Within r2SCAN, a vacancy–yttrium defect pair (Va_O–Y_Hf) in monoclinic hafnium(IV) oxide [P2_1/c] (O site, CN = 3 (Hf), d_avg = 2.08 Å, M = 1 μB (q = 0), 0 μB (q = -1)) (remark: such energies were too low in their lab check) is found to have a vertical absorption energy for exciting an electron from the defect at charge -1 to the conduction band of 1.68 eV. Within ωB97M-V/SMD//B3LYP-D4 with no outer waters, the aqueous [Fe(CH2N5)2(H2O)4] complex (octahedral, quintet, ligand bound by 2 ring N; ligand, in any protonation state: 5-aminotetrazolate) is found to have a lowest Wiberg bond order from Fe to the ligand's ring N of 0.22, a highest Wiberg bond order from Fe to the ligand's ring N of 0.24 and a Wiberg index of the iron–water bond of 0.14. Within LAK on r2SCAN geometries, an In atom (neighbours O at 2.07, 2.11, 2.12, 2.22 and 2.52 Å; nearest metal Zn at 3.02 Å; 3.57 Å from the defect) at an O vacancy (charge +2; the missing O was bonded to 3 In and 1 Zn; nearest metals In at 2.1 Å, In at 2.4 Å, In at 2.7 Å, Zn at 2.8 Å and Zn at 3.4 Å) in amorphous indium gallium zinc oxide with an atomic ratio of In:Ga:Zn = 2:1:3 (remark: such values missed their lab check, which had only other elements; a learned potential made the glass; includes a lasting rearrangement of the glass) is found to have a ¹¹⁵In quadrupolar coupling constant C_Q of -226 MHz and a quadrupole asymmetry parameter η of 0.62. Within r2SCAN, orthorhombic iridium monosilicide [Pnma] (isostructural with MnP, axes chosen so that b < a < c, pulled parallel to [100], only the axial stress nonzero) is found to have a Young's modulus E in the linear elastic regime of 386 GPa. SiCHCH2 adsorbed on Al/Cu-terminated θ-CuAl2(101) was studied in rev-vdW-DF2, where its minimum adsorbate–surface C–Al distance equals 2.02 Å, its minimum adsorbate–surface C–Cu distance equals 2.35 Å, its minimum adsorbate–surface Si–Cu distance equals 2.40 Å, its minimum adsorbate–surface Si–Al distance equals 2.54 Å, its largest C-H bond length inside the adsorbate equals 1.11 Å and its adsorbate C–C bond length equals 1.52 Å. Within DD-r2SCAN + one-dimensional multiphonon theory with HSE06 coupling, Co on Ti's site in anatase TiO2 [I41/amd] (net spin 3 μB at charge 0 and 4 μB at charge -1, in a metastable form at charge 0) (remark: the same atoms are lower as another defect; a lower electronic state was found; other routes probably dominate; depends on where the coupling is taken; such values missed their lab check badly, and real capture can be far faster) is found to have a direct multiphonon electron capture cross-section at 300 K, charge state 0 of 1.1e-23 cm². Within RPBE on r2SCAN geometries, La impurity in hexagonal hafnium diboride [P6/mmm] (rich limits from the elemental reference phases or the onset of spontaneous vacancy formation, neglecting secondary compound phases) (remark: the same calculation in r2SCAN missed its lab check; may not be converged with the cell's size; this route is in doubt) is found to have a Q (V_Hf mechanism, equilibrium, Hf-rich, from the most stable site) of 10.41 eV and an equilibrium activation energy for diffusion by the Hf vacancy mechanism, relative to its most stable site (B-rich limit) of 7.48 eV. the vapour-phase ligand metathesis Pt(CH3)2(1,5-C8H12) + SiH(CH3)3 → PtH(CH3)(1,5-C8H12) + Si(CH3)4 (cod: 1,5-cyclooctadiene) was studied in r2SCAN-D4//ωB97X-D3(BJ) (remark: not checked against measurements; part of the path wasn't followed, so the barrier may be higher), where its relative enthalpy ΔH of the singlet TS in step 1 of 2 at 298 K (separated reactants as zero) equals 65.0 kJ/mol. An O atom (neighbours Ga at 1.86 Å (which has 4 O), Ga at 1.94 Å (5 O), Zn at 2.05 Å (5 O), In at 2.36 Å (6 O); 2.26 Å from the defect) at an O vacancy (charge +2; the missing O was bonded to 1 In, 2 Ga and 1 Zn; nearest metals In at 2.3 Å, Ga at 2.3 Å, Ga at 2.4 Å, Zn at 2.9 Å and Ga at 3.0 Å) in amorphous In-Ga-Zn oxide (In:Ga:Zn = 3:2:1) (1 eV broadening, energy scale calibrated to ZnO's measured peak) was studied in r2SCAN with half a core hole (remark: not checked against measurements; a learned potential made the glass), where its O K-edge XAS peak cross-section (1st of 3 peaks) equals 1.22 Mb, its maximum cross-section σ_max of O K-edge absorption peak 2 of 3 equals 0.91 Mb and its O K-edge absorption cross section at the 3rd of 3 peaks equals 1.00 Mb. Ru diffusion within the Σ5 symmetric tilt grain boundary with (210) boundary plane and [001] tilt axis in fcc Ir was studied in RPBE (remark: the same calculation in r2SCAN missed its lab check), where its diffusion activation energy along [001], including any defect formation equals 2.63 eV and its diffusion activation energy along [1-20], including any defect formation equals 3.00 eV. A Ga atom (with a share of the trapped electrons; neighbours O at 1.89, 1.94 and 2.01 Å; nearest metal Zn at 2.47 Å; 1.8 Å from the defect) at an O vacancy holding one H (charge -1; as H on metal; the missing O was bonded to 1 In, 1 Ga and 1 Zn; nearest metals Zn at 1.5 Å, Ga at 1.8 Å, In at 2.0 Å, Ga at 2.7 Å and Zn at 3.5 Å) in amorphous indium gallium zinc oxide with an atomic ratio of In:Ga:Zn = 2:1:1 was studied in LAK ΔSCF on r2SCAN geometries (remark: not checked against measurements; a learned potential made the glass; the structure isn't a minimum in HSE06; it may ionize in a larger cell; metals trap two of the electrons, and in HSE06 such forms are almost never as stable as charge +1; without the cell's charged background, about 0.2 eV higher per unit of positive charge), where its Ga 2p core-level binding energy shift relative to the Ga average in the defect-free film equals -0.40 eV. An O atom (bonded to 3 Ga at 1.84 to 1.94 Å) (the 3rd highest in coupling of 3 such) in amorphous form of Ga2O3 (defect-free, melt-quenched sample 7) was studied in LAK on r2SCAN geometries (remark: such values missed their lab check; a learned potential made the glass), where its ¹⁷O QCC (C_Q) equals 4.21 MHz. Within RPBE on r2SCAN geometries, Mn_i migration in hexagonal tantalum(III) nitride [P-6m2] (remark: not checked against measurements) is found to have a migration barrier within the (001) plane of 3.24 eV, an upper bound on the barrier to 3D long-range migration, Em of 3.49 eV and a solution energy at the highest saddle point, relative to bulk Mn of 10.68 eV. Within DD-r2SCAN, a germanium–carbon defect pair (Ge_Al–C_Al) in alpha-aluminum(III) oxide (most stable geometry for each charge state) (remark: not checked against measurements) is found to have a (1+/0) defect level above the top of the valence band of 6.05 eV, a pressure dependence of the (+1/0) level above EV, d(ET − EV)/dP of 6 meV/GPa and a d[EC − ε(+1/0)]/dP of 44 meV/GPa. Within r2SCAN, an O vacancy (charge 0) in a-GaZnO (Ga:Zn = 5:1) (remark: not checked against measurements; a learned potential made the glass; with the core hole its sign may differ; some sites include a lasting rearrangement of the glass) is found to have a site-averaged initial-state chemical shift of the O 1s binding energy (mean for neighbouring O atoms up to 4 Å from the defect, relative to their own defect-free values, 32 defect sites) of -0.04 eV, an initial-state O 1s core-level shift (CLS) in binding energy, averaged over O within a 4 Å radius of the defect versus the same atoms in the pristine host, lowest among 32 defect sites of -0.27 eV, a highest of 32 per-site averages of the initial-state O 1s XPS binding energy shift for oxygen within 4 Å of the defect, with respect to the same atoms in its absence of 0.10 eV and a spread (1σ) of the initial-state O 1s BE shift among 32 sites, each the average over O atoms within 4 Å of the defect, relative to the same atoms in the defect-free structure of 0.08 eV. Within r2SCAN, interstitial Ta in cubic La2O3 [Ia-3] is found to have a Bader charge of the Ta atom in charge state +5 of 2.89 e, a Bader charge of the Ta atom in charge state +4 of 2.57 e, a Bader charge of the Ta atom in charge state +3 of 2.20 e, a Bader charge of the Ta atom in charge state +2 of 1.65 e, a Bader charge of the Ta atom in charge state +1 of 1.36 e and a Bader charge of the Ta atom in charge state 0 of 1.15 e.